Computed values

According to r²SCAN, CaAgP (space group P-62m) has a mass per unit volume of 4.98 g/cm3, a decomposition energy (negative if stable) of -21 meV per atom, an atomisation energy per atom of 3.66 eV atom⁻¹ and a N(EF) of 0.00 per eV per atom.
According to HSE06, Cd₂Ge₃O₈ (space group C2/m) has a calculated bandgap of 3.60 eV.
According to r²SCAN, Zr₃Nb₂Ge₃B (space group Cmcm) has a magnetic moment of 0.00 μB per atom.
At the r2SCAN+rVV10 level, Li₃BO₃ (lithium orthoborate) (space group P6₃/m) shows a calculated bandgap of 4.54 eV.
At the r2SCAN+rVV10 level, RbTlSb2Te4 (space group P2/m) (remark: without LO-TO splitting) shows a highest optical phonon frequency at Γ of 154 cm⁻¹.
According to HSE06, CaPbTi2O6 (space group Pmc21) has a calculated minimum direct band gap of 3.55 eV.
According to r²SCAN, Cs₂O₂ (cesium peroxide) (space group Immm) has a static k value of 7.2.
According to the Bethe-Salpeter equation (on r2SCAN's bands), WSb₂O₆ (space group Fmm2) has a S1 exciton binding energy (BSE) of 0.400 eV and an exciton singlet–triplet splitting of 11.5 meV.
At the r²SCAN level, KBaSiP2 (space group Fmmm) shows a heat of formation of -0.71 eV atom⁻¹.
At the r2SCAN+rVV10 level, zinc-blende MnSe (space group F-43m) shows an effective hole mass mh* along the direction of largest mass of 4.14 m₀, a splitting between the top two valence bands at the VBM of 0.30 eV, a minimum energy separation to the next conduction band for states near the CBM of 0.49 eV and a minimum energy spacing between the highest and second-highest valence bands near the band edge of 0.00 eV.
According to r²SCAN, Na₃AsS₄ (sodium thioarsenate) (space group P-42₁c) has a mean atomic volume of 22.0 Å³/atom.
According to r²SCAN, RbLa₂CuSe₄ (space group Cmcm) has a mass per unit volume of 5.20 g/cm3 and an atomisation energy per atom of 4.66 eV atom⁻¹.
At the isotropic Eliashberg theory in r2SCAN level, CuBe₃ (space group I4/mmm) shows a r2SCAN superconducting transition temperature from isotropic Eliashberg theory of 0.3 K.
According to r2SCAN+rVV10, Ge₂SeBr₂ (space group Pmn2₁) has a magnetic moment of 0.00 μB per atom.
According to r²SCAN, AlRhO₃ (space group R3m) has a magnetic moment of 0.00 μB per atom.
According to r²SCAN, LiTc₃Pt₂ (space group P-6m2) has a mass per unit volume of 13.42 g/cm3, a decomposition energy (negative if stable) of 205 meV per atom, an atomisation energy per atom of 5.50 eV atom⁻¹ and a N(EF) of 0.88 per eV per atom.
At the r²SCAN level, CeRuAsN (space group P4/nmm) shows a calculated bandgap of 0.00 eV.
At the AMSET in r2SCAN with spin-orbit coupling level, KAuS (space group Cmcm) (temperature: 300, carriers: holes, doping: 19) shows a hole mobility at 300 K (AMSET) of 4 cm² V⁻¹ s⁻¹, a p-type Seebeck coefficient S (10¹⁹ cm⁻³, 300 K, AMSET) of 344 μV K⁻¹ and a maximum p-type power factor at 300 K from AMSET of 4.3 μW/(cm K²).
According to r²SCAN, SrTa₄O₁₁ (space group P6₃22) has a heat of formation of -3.22 eV atom⁻¹.
At the r²SCAN level, ScTcC2 (space group P63/mmc) shows a heat of formation of -0.42 eV atom⁻¹.
According to r²SCAN, Cs₂Y₂W₃O₁₃ (space group C2/c) has a calculated bandgap of 3.07 eV.
At the r²SCAN level, Ta₃MoC₄ (space group R-3m) shows a heat of formation of -0.42 eV atom⁻¹.
At the r²SCAN level, MgRh₆B₄ (space group P-6m2) shows a mean atomic volume of 11.2 Å³/atom.
At the r²SCAN level, PdAgH (space group P4/mmm) shows a mean atomic volume of 11.6 Å³/atom.